* trigonal CaCd$_{2}$As$_{2}$ (calcium cadmium arsenide) (P$\bar{3}$m1): PBE directionally averaged hole effective mass (harmonic mean) 0.083 m_e
* Al2AsSb (P-4m2): GW (G₀W₀@PBE) calculated E$_{gap}$ 1.32 eV